Calculations on As-site Sb (Sb_As) (site 1 of 2) in Y₈SiAs₄S₃ (R3̄m, No. 166) (sublattice concentration 1/8) with HSE06 yield a DOS within ~0.4 eV of E_F of 0.202 states/eV per atom. With PBEsol, we obtain for a (112̄0) slab of MgCd₂SSe₂ (P3m1, No. 156) (9.7 Å thick layer) a nearest-neighbor distance averaged over all atoms of 2.614 Å, a film thickness measured between the outermost atomic centers of 8.098 Å and a shortest interatomic distance d_min of 2.439 Å. Calculations on the (11-20) surface of ScTlGeBr6 (P312) (10.5 Å film) with HISS+SOC yield a valence band maximum below the vacuum level of 7.23 eV. With AM05, we obtain for D022 NbAl3 (I4/mmm) a DOS within ~0.4 eV of E_F of 0.180 states/eV per atom. With HSE06, we obtain for a (0 0 1) slab of Ti₂VGe₆ (C222, No. 21) (13.4 Å thick layer) (remark: doubtful: it includes the strain energy of another functional's geometry) an E_surf of 1.74 J m-2. Calculations on IrSbTe (Pca2₁, No. 29) with PBEsol (remark: doubtful) yield an orientationally averaged effective hole mass (harmonic average) of 0.280 m0. Calculations on a thin film exposing the (100) face of YAu (about 11 Å thick, with cobalt in place of the outermost gold) with r2SCAN yield a magnetic moment of 0.18 μB per atom. With PBEsol, we obtain for MgLi2SiSTe3 (Cm) a bulk elastic modulus of 33 GPa. Calculations on a neutral C vacancy (site 2 of 7) in Hf3Nb3TiC7 (Cm) (42-atom cell, from the pure elements) with r²SCAN+SOC (remark: doubtful: it includes the strain energy of another functional's geometry) yield a formation enthalpy of -0.04 eV. With optPBE-vdW, we obtain for Mn2FeCo5B4 (Cm) a DOS within ~0.4 eV of E_F of 0.927 states/eV per atom, a spin polarization ratio near the Fermi energy of -15.98 % and a largest on-site spin moment of 1.975 Bohr magnetons. With r²SCAN+SOC, we obtain for a (1 0 1) slab of Ru₂ZnAl₃ (P4/mmm, No. 123) (11.7 Å thick layer) a work function of 3.89 eV. Calculations on CsRbCd₂SbAs (Imm2, No. 44) with r²SCAN+SOC yield a ΔE_f of -0.52 eV atom⁻¹.